Computed values

r2SCAN+rVV10 predicts that an isolated Cr adatom on the bare InAs(110) surface (remark: this method missed its lab check on metal adatoms; one such structure, met by chance) has an adsorption energy from the free atom, once it has entered or rearranged the surface of -2.367 eV.
r2SCAN gives Fe on Hf's site in HfZrO4 (Pc) (net spin 4 μB at charge +2 and 5 μB at charge +1, in a metastable form at charge +2) (remark: the same atoms are lower as another defect; may be a broken-symmetry spin state; the spin is unsure; the host itself traps this carrier about as well; this method missed its lab check) an E(2+/+) - E_VBM of 0.49 eV and an E_CBM - E(2+/+) of 3.98 eV.